Computed values

- filled skutterudite SrRu4Sb12: r2SCAN mean linear thermal expansion (1000 K) 9.9 ppm/K, mean linear thermal expansion (1300 K) 10.1 ppm/K
- anti-rutile Ti2N: r2SCAN mean linear thermal expansion (100 K) 1.7 ppm/K, mean linear thermal expansion (200 K) 4.3 ppm/K, mean linear thermal expansion (300 K) 5.7 ppm/K, mean linear thermal expansion (400 K) 6.5 ppm/K, mean linear thermal expansion (500 K) 6.9 ppm/K, mean linear thermal expansion (700 K) 7.4 ppm/K
- FeCo3 [P4/mmm]: r2SCAN mean linear thermal expansion (1000 K) 9.2 ppm/K, mean linear thermal expansion (1300 K) 9.2 ppm/K
- L10 NiCu: r2SCAN mean linear thermal expansion (1000 K) 14.6 ppm/K
- K2NiF4-type Sr2TiO4: r2SCAN mean linear thermal expansion (1000 K) 12.7 ppm/K, mean linear thermal expansion (1300 K) 12.8 ppm/K
- tetragonal ordered ZnSe0.5S0.5 [P-4m2, No. 115]: r2SCAN mean linear thermal expansion (100 K) 3.3 ppm/K, mean linear thermal expansion (200 K) 6.6 ppm/K, mean linear thermal expansion (300 K) 7.7 ppm/K, mean linear thermal expansion (400 K) 8.1 ppm/K, mean linear thermal expansion (500 K) 8.3 ppm/K, mean linear thermal expansion (700 K) 8.4 ppm/K
- MoP [P-6m2]: r2SCAN mean linear thermal expansion (100 K) 2.0 ppm/K, mean linear thermal expansion (200 K) 4.5 ppm/K, mean linear thermal expansion (300 K) 5.5 ppm/K, mean linear thermal expansion (400 K) 6.0 ppm/K, mean linear thermal expansion (500 K) 6.2 ppm/K, mean linear thermal expansion (700 K) 6.5 ppm/K
- tetragonal TaPd intermetallic [P4/nmm, No. 129]: r2SCAN mean linear thermal expansion (100 K) 5.3 ppm/K, mean linear thermal expansion (200 K) 6.9 ppm/K, mean linear thermal expansion (300 K) 7.3 ppm/K, mean linear thermal expansion (400 K) 7.4 ppm/K, mean linear thermal expansion (500 K) 7.5 ppm/K, mean linear thermal expansion (700 K) 7.6 ppm/K